{"compound": "Li7CuTe2O10", "space_group": "No. 2", "method": "DD-r²SCANH with spin-orbit coupling", "calculated electronic band gap [eV]": 3.36}
{"compound": "Im-3m Mo (111) deposited on R-3m CdCl2 (0001)", "method": "r²SCAN+rVV10", "shortest film–substrate distance [Å]": 2.68, "interface dipole barrier [eV]": -0.00938}
{"compound": "Fd-3m YPt2 (110) on top of P63/mmc K3Sb (0001), coincidence cell 2", "method": "r²SCAN+rVV10 with HSE06 band edges", "remark": "this method failed a lab check: a barrier's change between two metals on one substrate", "n-type Schottky barrier [eV]": -0.424, "p-type Schottky barrier [eV]": 1.29}
{"compound": "P-3m1 NiTe2 (0001) on top of F-43m ZnS (110), coincidence cell 3", "method": "r²SCAN+rVV10 with HSE06 band edges", "remark": "this method failed a lab check: a barrier's change between two metals on one substrate", "n-type Schottky barrier [eV]": 1.49, "p-type Schottky barrier [eV]": 1.91}
{"compound": "Fd-3m Y2Ti2O7 (110) deposited on Fd-3m Ge (110)", "method": "r²SCAN+rVV10", "work of separation [J/m^2]": 0.805, "shortest film–substrate distance [Å]": 1.92, "interface dipole barrier [eV]": -1.26}
{"compound": "HfPd3In2", "space_group": "No. 123", "method": "a learned potential, on a structure that the potential relaxed and DFT didn't", "V_MLIP (MLIP-relaxed geometry, not DFT-relaxed) [A^3/atom]": 17.44, "E_f (MLIP energy and geometry, not DFT-relaxed) [eV atom⁻¹]": -0.685, "ML-potential decomposition energy (negative if stable, structure relaxed by the potential and not by DFT) [meV atom⁻¹]": 52}
{"compound": "Pnnm RuSb2 (010) on I-42d CdSnP2 (101)", "method": "r²SCAN+rVV10 with HSE06 band edges", "valence band step from the substrate to the film [eV]": 0.466, "conduction band step from the substrate to the film [eV]": -0.211}
{"compound": "single-layer PbI2 contacted by Co (0001)", "method": "r²SCAN+rVV10 with HSE06 band edges", "remark": "the sheet didn't stay whole; this method failed a lab check: a barrier's change between two contacts, against spectra", "p-type Schottky barrier [eV]": 2.01}
{"compound": "Fm-3m AgBr (100) deposited on Pmna PdP2O6 (010)", "method": "r²SCAN+rVV10", "shortest film–substrate distance [Å]": 2.31}
{"compound": "Pm-3m VRh3(110) on P42/nmc ZrO2(100), fit 2", "method": "r²SCAN+rVV10", "remark": "this method failed a lab check: work of separation", "work of separation [J/m^2]": 2.77}
{"compound": "P-3m1 SnSe2 (0001) on C2/c ZrMo2O8 (20-1)", "method": "r²SCAN+rVV10 with HSE06 band edges", "valence band step from the substrate to the film [eV]": 2.69, "conduction band step from the substrate to the film [eV]": -0.373}
{"compound": "F-43m InAs(110) on Fd-3m Bi2Sn2O7(110)", "method": "r²SCAN+rVV10", "work of separation [J/m^2]": 0.391, "shortest film–substrate distance [Å]": 1.84, "interface dipole barrier [eV]": -0.557}
{"compound": "C2/c LaNbO4 (110) on P63mc CdS (11-20)", "method": "r²SCAN+rVV10 with HSE06 band edges", "valence band step from the substrate to the film [eV]": -0.360, "conduction band step from the substrate to the film [eV]": 2.71}
{"compound": "R-3m RbLaS2(0001) on I4/mmm BaO2(001), fit 3", "method": "r²SCAN+rVV10 with HSE06 band edges", "valence band step from the substrate to the film [eV]": 2.67, "conduction band step from the substrate to the film [eV]": 2.24}
{"compound": "single-layer ZrSe3 contacted by Ga (010)", "method": "r²SCAN+rVV10 with HSE06 band edges", "remark": "the sheet didn't stay whole; this method failed a lab check: a barrier's change between two contacts, against spectra", "n-type Schottky barrier [eV]": 0.238, "p-type Schottky barrier [eV]": 0.986}
{"compound": "NaLa2CuGa2Ta2O12", "space_group": "No. 86", "method": "r2SCAN meta-GGA", "shear modulus G [GPa]": 88, "modulus of elasticity in tension [GPa]": 227}
{"compound": "I4/mmm MoSi2 (001) deposited on Pnma SrSnO3 (001)", "method": "r²SCAN+rVV10", "shortest film–substrate distance [Å]": 1.61, "interface dipole barrier [eV]": 0.554}
{"compound": "monolayer WSi2N4 on Au(100)", "method": "r²SCAN+rVV10", "work of separation without relaxation [J/m^2]": 0.487, "interlayer distance [Å]": 3.11, "contact work function [eV]": 5.14, "sheet-induced vacuum level shift [eV]": -0.786}
{"compound": "Ibam SiSe2(110) on F-43m ZnS(110)", "method": "r²SCAN+rVV10", "work of separation [J/m^2]": 0.275, "shortest film–substrate distance [Å]": 2.79, "interface dipole barrier [eV]": -0.560}
{"compound": "F-43m ZnTe (110) on P-62m SrAs (10-10)", "method": "r²SCAN+rVV10 with HSE06 band edges", "valence band step from the substrate to the film [eV]": -0.847, "conduction band step from the substrate to the film [eV]": 0.616}
{"compound": "Pnma Co2Si (100) deposited on Fm-3m CaTe (100)", "method": "r²SCAN+rVV10", "remark": "this method failed a lab check: work of separation", "work of separation [J/m^2]": 1.59}
{"compound": "Ti2C", "space_group": "Fd-3m", "method": "r2SCAN meta-GGA", "shear modulus G [GPa]": 81, "modulus of elasticity in tension [GPa]": 206}
{"compound": "P21/c ZrO2 (11-1) on Cmc21 Ag2GeS3 (100)", "method": "r²SCAN+rVV10 with HSE06 band edges", "valence band step from the substrate to the film [eV]": -1.95, "conduction band step from the substrate to the film [eV]": 1.63}
{"compound": "Nb2PS", "space_group": "No. 25", "system": "partner: Al(001)", "method": "r2SCAN meta-GGA", "work of adhesion Wad on Al(001) (r2SCAN) [J/m^2]": 3.22}
{"compound": "Fm-3m BaO (100) deposited on Fm-3m BaTe (100)", "method": "r²SCAN+rVV10", "work of separation [J/m^2]": 0.412, "shortest film–substrate distance [Å]": 2.54, "interface dipole barrier [eV]": -1.34}
{"compound": "R-3m CsICl2 (01-12) on Amm2 BaTiO3 (010)", "method": "r²SCAN+rVV10 with HSE06 band edges", "valence band step from the substrate to the film [eV]": 0.231, "conduction band step from the substrate to the film [eV]": -0.0785}
{"compound": "Li2Zn3O4", "space_group": "No. 115", "method": "r2SCAN meta-GGA", "crystallographic density Dx [g/cm3]": 4.82, "ΔE vs. competing phases [meV atom⁻¹]": 54, "atomization energy per atom [eV atom⁻¹]": 3.81}
{"compound": "P63/mmc Pt2B (0001) deposited on P-421c Pd4S (100)", "method": "r²SCAN+rVV10", "work of separation [J/m^2]": 3.62, "shortest film–substrate distance [Å]": 2.73, "contact potential difference [eV]": 0.565}
{"compound": "P63/mmc Ti (10-10) deposited on I-42d AgGaTe2 (110)", "method": "r²SCAN+rVV10", "shortest film–substrate distance [Å]": 2.42, "interface dipole barrier [eV]": -0.540}
{"compound": "Ta3WCN3", "space_group": "Pmm2", "method": "r2SCAN meta-GGA", "atomic volume [A^3/atom]": 10.7}
{"compound": "Ge", "method": "HSE06 hybrid DFT", "calculated smallest valence-to-conduction band separation at the same k-point [eV]": 0.77}
{"compound": "In0.25Ga0.75As/InP on In0.25Ga0.75As(001)", "method": "HSE06 + SOC", "conduction band step from the first layer to the second layer [eV]": 0.158, "valence band step from the second layer to the first layer [eV]": 0.372, "calculated bandgap of the first layer [eV]": 0.883, "calculated bandgap of the second layer [eV]": 1.41}